Calculated properties

DFT-PBEsol run on TiHfN [Cmmm], (100) slab, 7.0 Å film finished: mean distance to the nearest neighbour = 2.097 Å, distance between the film's outermost nuclei = 5.980 Å, shortest distance between two atoms = 1.989 Å
DFT-PBEsol run on ZnAuHf4 [C2/m], (100) slab, 5.7 Å film finished: mean distance to the nearest neighbour = 2.820 Å, distance between the film's outermost nuclei = 3.418 Å, shortest distance between two atoms = 2.809 Å
DFT (LDA) run on Ga3PdLa [I-4m2], (100) slab, 8.5 Å film finished: mean distance to the nearest neighbour = 2.592 Å, distance between the film's outermost nuclei = 7.040 Å, shortest distance between two atoms = 2.443 Å
DFT-PBEsol run on chalcopyrite CdGeAs2 [I-42d], (110) slab, 16.8 Å film finished: mean distance to the nearest neighbour = 2.473 Å, distance between the film's outermost nuclei = 15.69 Å, shortest distance between two atoms = 2.338 Å
DFT-PBEsol run on AlInCs2Br4Cl2 [I4/mmm], (100) slab, 11.9 Å film (remark: doubtful: the cell's symmetry or starting geometry may have kept it from a lower structure) finished: mean distance to the nearest neighbour = 2.741 Å, distance between the film's outermost nuclei = 11.13 Å, shortest distance between two atoms = 2.255 Å
DFT-PBEsol run on rock-salt CsCl [Fm-3m], (001) surface, 13.8 Å film finished: mean distance to the nearest neighbour = 3.409 Å, distance between the film's outermost nuclei = 10.31 Å, shortest distance between two atoms = 3.405 Å
DFT-PBEsol run on SnGeO4 [P2_1/c], (001) slab, 10.2 Å film finished: mean distance to the nearest neighbour = 1.890 Å, distance between the film's outermost nuclei = 9.321 Å, shortest distance between two atoms = 1.790 Å
DFT (LDA) run on SrMgScCd, (110) film, about 8 Å thick, with La for the outermost Sr finished: mean distance to the nearest neighbour = 3.032 Å, height between the outermost atoms = 5.317 Å, distance from a replaced site to the nearest atom of the rest of the film = 3.290 Å
DFT-PBE run on zinc-blende InN, (110) slab, 14.3 Å film finished: mean distance to the nearest neighbour = 2.156 Å, distance between the film's outermost nuclei = 12.61 Å, shortest distance between two atoms = 2.084 Å
DFT-PBE run on MgZn3O4 [P3m1], (11-20) surface, 8.2 Å film finished: mean distance to the nearest neighbour = 1.945 Å, distance between the film's outermost nuclei = 6.631 Å, shortest distance between two atoms = 1.877 Å
DFT-PBE run on SnCu3 [P6_3/mmc], (0001) slab, 6.5 Å film finished: mean distance to the nearest neighbour = 2.655 Å, distance between the film's outermost nuclei = 4.880 Å, shortest distance between two atoms = 2.607 Å
DFT-PBEsol run on Co2NbSbS2 [Pmn2_1], (100) slab, 5.4 Å film finished: mean distance to the nearest neighbour = 2.208 Å, distance between the film's outermost nuclei = 4.581 Å, shortest distance between two atoms = 2.102 Å
DFT-PBEsol run on AlGa3P2As2 [Cm], (010) slab, 3.9 Å film finished: mean distance to the nearest neighbour = 2.324 Å, distance between the film's outermost nuclei = 2.676 Å, shortest distance between two atoms = 2.284 Å
DFT-PBE run on δ-TiN, (110) slab, 6.0 Å film finished: mean distance to the nearest neighbour = 2.010 Å, distance between the film's outermost nuclei = 4.435 Å, shortest distance between two atoms = 1.977 Å
DFT-PBEsol run on CsI3 [Pnma], (010) slab, 13.6 Å film finished: mean distance to the nearest neighbour = 3.132 Å, distance between the film's outermost nuclei = 10.40 Å, shortest distance between two atoms = 2.882 Å
DFT-r2SCAN run on ZrSiS [P4/nmm], (100) slab, 8.9 Å film finished: mean distance to the nearest neighbour = 2.564 Å, distance between the film's outermost nuclei = 7.266 Å, shortest distance between two atoms = 2.463 Å
DFT-PBE run on InZnNiSb [P3m1], (11-20) slab, 6.4 Å film finished: mean distance to the nearest neighbour = 2.551 Å, distance between the film's outermost nuclei = 4.561 Å, shortest distance between two atoms = 2.457 Å
DFT-PBEsol run on beta-ZrSi [Cmcm], (010) surface, 14.8 Å film finished: mean distance to the nearest neighbour = 2.623 Å, distance between the film's outermost nuclei = 12.39 Å, shortest distance between two atoms = 2.443 Å
DFT-r2SCAN run on Ga2NP [R3m], (11-20) slab, 3.5 Å film finished: mean distance to the nearest neighbour = 1.961 Å, distance between the film's outermost nuclei = 2.641 Å, shortest distance between two atoms = 1.849 Å
DFT-r2SCAN run on TiZrHf2N4 [C2/m], (010) slab, 7.9 Å film finished: mean distance to the nearest neighbour = 2.106 Å, distance between the film's outermost nuclei = 6.583 Å, shortest distance between two atoms = 1.986 Å
DFT-PBEsol run on CdPtY [I4mm], (110) slab, 10.3 Å film finished: mean distance to the nearest neighbour = 2.838 Å, distance between the film's outermost nuclei = 7.861 Å, shortest distance between two atoms = 2.777 Å
DFT-PBEsol run on WN [P6_3mc], (10-10) slab, 10.0 Å film finished: mean distance to the nearest neighbour = 1.986 Å, distance between the film's outermost nuclei = 8.698 Å, shortest distance between two atoms = 1.953 Å
DFT-r2SCAN run on NaBiF4 [R-3m], (11-20) surface, 8.0 Å film finished: mean distance to the nearest neighbour = 2.235 Å, distance between the film's outermost nuclei = 6.225 Å, shortest distance between two atoms = 2.193 Å
DFT-PBE run on SnO2, (010) slab, about 12 Å thick, with S for the outermost O finished: mean distance to the nearest neighbour = 2.107 Å, height between the outermost atoms = 11.83 Å, distance from a replaced site to the nearest atom of the rest of the film = 2.345 Å